Simulation summary

C23H45N3O3 (space group P1); r²SCAN+rVV10; n-type DOS effective mass: 2.7 mₑ; N_C (300 K): 1.1e+20 per cm³; splitting between the lowest and second-lowest conduction bands: 0.01 eV; effective hole mass: 4.2 mₑ; DOS effective mass m*_DOS (holes): 3.4 mₑ; VB effective density of states at 300 K: 1.6e+20 per cm³
Cd2CuTeO6 (space group C2/m); r2SCAN; n-type DOS effective mass: 0.71 mₑ; N_C (300 K): 1.5e+19 per cm³; energy of the next same-spin conduction band above the lowest conduction band: 0.20 eV; effective hole mass: 2.6 mₑ; DOS effective mass m*_DOS (holes): 4.2 mₑ; VB effective density of states at 300 K: 2.2e+20 per cm³
VSnKO5 (space group C2/c); r2SCAN; n-type DOS effective mass: 1.2 mₑ; N_C (300 K): 3.2e+19 per cm³; splitting between the lowest and second-lowest conduction bands: 0.89 eV; effective hole mass: 6.0 mₑ; DOS effective mass m*_DOS (holes): 10 mₑ; VB effective density of states at 300 K: 8.4e+20 per cm³
FeNbO3F (space group P21/m); r²SCAN+U; n-type DOS effective mass: 6.6 mₑ; N_C (300 K): 4.2e+20 per cm³; energy of the next same-spin conduction band above the lowest conduction band: 0.12 eV; effective hole mass: 43 mₑ; DOS effective mass m*_DOS (holes): 24 mₑ; VB effective density of states at 300 K: 3e+21 per cm³
LaAsO4 (space group I41/amd); r2SCAN; n-type DOS effective mass: 0.61 mₑ; N_C (300 K): 1.2e+19 per cm³; splitting between the lowest and second-lowest conduction bands: 0.96 eV; effective hole mass: 2.5 mₑ; DOS effective mass m*_DOS (holes): 11 mₑ; VB effective density of states at 300 K: 8.7e+20 per cm³
LaY2In3Te6 (space group C2/m); r²SCAN+rVV10; n-type DOS effective mass: 1.9 mₑ; N_C (300 K): 6.3e+19 per cm³; splitting between the lowest and second-lowest conduction bands: 0.09 eV; effective hole mass: 0.19 mₑ; DOS effective mass m*_DOS (holes): 0.18 mₑ; VB effective density of states at 300 K: 1.9e+18 per cm³
Pb3RaSe4 (space group Cmmm); r²SCAN+rVV10; n-type DOS effective mass: 0.32 mₑ; N_C (300 K): 4.5e+18 per cm³; splitting between the lowest and second-lowest conduction bands: 0.26 eV; effective hole mass: 0.49 mₑ; DOS effective mass m*_DOS (holes): 0.99 mₑ; VB effective density of states at 300 K: 2.5e+19 per cm³
raspite-type lead tungstate; r2SCAN; n-type DOS effective mass: 6.0 mₑ; N_C (300 K): 3.7e+20 per cm³; splitting between the lowest and second-lowest conduction bands: 0.00 eV; effective hole mass: 0.91 mₑ; DOS effective mass m*_DOS (holes): 1.1 mₑ; VB effective density of states at 300 K: 3e+19 per cm³
C12H14N4 (space group P-1); r²SCAN+rVV10; n-type DOS effective mass: 2.1 mₑ; N_C (300 K): 7.8e+19 per cm³; splitting between the lowest and second-lowest conduction bands: 1.30 eV; effective hole mass: 3.2 mₑ; DOS effective mass m*_DOS (holes): 4.6 mₑ; VB effective density of states at 300 K: 2.5e+20 per cm³
NpRb2Br4F2 (space group C2/m); r²SCAN+rVV10; n-type DOS effective mass: 24 mₑ; N_C (300 K): 2.9e+21 per cm³; energy of the next same-spin conduction band above the lowest conduction band: 0.05 eV; effective hole mass: 13 mₑ; DOS effective mass m*_DOS (holes): 8.0 mₑ; VB effective density of states at 300 K: 5.7e+20 per cm³
C12H14N2O7S (space group P-1); r²SCAN+rVV10; n-type DOS effective mass: 21 mₑ; N_C (300 K): 2.3e+21 per cm³; splitting between the lowest and second-lowest conduction bands: 0.17 eV; effective hole mass: 3.3 mₑ; DOS effective mass m*_DOS (holes): 7.1 mₑ; VB effective density of states at 300 K: 4.7e+20 per cm³
NbIBrCl2 (space group Immm); r²SCAN+rVV10; n-type DOS effective mass: 3.9 mₑ; N_C (300 K): 1.9e+20 per cm³; splitting between the lowest and second-lowest conduction bands: 0.24 eV; effective hole mass: 7.4 mₑ; DOS effective mass m*_DOS (holes): 15 mₑ; VB effective density of states at 300 K: 1.4e+21 per cm³
LiCr2F6 (space group Pc); r²SCAN+U; n-type DOS effective mass: 6.3 mₑ; N_C (300 K): 4e+20 per cm³; energy of the next same-spin conduction band above the lowest conduction band: 0.00 eV; separation between E_c↑ and E_c↓: 1.17 eV; effective hole mass: 27 mₑ; DOS effective mass m*_DOS (holes): 20 mₑ
AuNdBaSe2S (space group Cmcm); r²SCAN+rVV10; n-type DOS effective mass: 0.80 mₑ; N_C (300 K): 1.8e+19 per cm³; splitting between the lowest and second-lowest conduction bands: 0.20 eV; effective hole mass: 0.54 mₑ; DOS effective mass m*_DOS (holes): 0.61 mₑ; VB effective density of states at 300 K: 1.2e+19 per cm³
Sn2MgCa3 (space group Ibam); r2SCAN; n-type DOS effective mass: 0.68 mₑ; N_C (300 K): 1.4e+19 per cm³; splitting between the lowest and second-lowest conduction bands: 0.12 eV; effective hole mass: 0.89 mₑ; DOS effective mass m*_DOS (holes): 1.7 mₑ; VB effective density of states at 300 K: 5.7e+19 per cm³
PuDyNa2O6 (space group R3); r2SCAN; n-type DOS effective mass: 9.8 mₑ; N_C (300 K): 7.7e+20 per cm³; energy of the next same-spin conduction band above the lowest conduction band: 0.00 eV; effective hole mass: 4.0 mₑ; DOS effective mass m*_DOS (holes): 12 mₑ; VB effective density of states at 300 K: 9.9e+20 per cm³